## InTaO4 (indium tantalate) (space group P-4m2), pressurized to 2 GPa
PBEsol results
remark: doubtful
electron effective mass: 0.75 m0